Simulation summary

Formula, Case, Method, Remark, Result
(101) surface of α-cristobalite SiO2 with 4.9 Q³ silanols per nm², "reaction O-Al(OH)(OiPr)* + H2O → O-Al(OH)2* + iPrOH (co-reactant's ligand exchange; following O-H* + AlMe2(OiPr) → O-AlMe(OiPr)* + CH4 and then O-AlMe(OiPr)* + H2O → O-Al(OH)(OiPr)* + CH4; the grafted Al is bonded to one O and one OH of the surface), 1.63 nm² cell", RPBE//r2SCAN+rVV10, r2SCAN+rVV10 missed its lab check on barriers, intrinsic activation energy (adsorbed state to transition state) 0.25 eV; transition-state energy relative to the separated reactants -0.35 eV; reverse energy barrier from the product state before desorption 0.17 eV; overall energy barrier including desorption (largest rise from any state to a subsequent one) 0.41 eV
non-crystalline In-Ga oxide of metal composition In:Ga = 1:5, "Ga atom (with a share of the trapped electrons; neighbours O at 1.89, 1.90 and 1.93 Å; nearest metal Ga at 2.56 Å; 1.77 Å from the defect) at an O vacancy (charge 0; the missing O was bonded to 3 Ga; nearest metals Ga at 1.5 Å, Ga at 1.8 Å, Ga at 2.4 Å, Ga at 2.9 Å and In at 3.6 Å)", DFT (r2SCAN), a learned potential made the glass, s-electron gain inside the atomic sphere vs. the same atom with no defect 0.09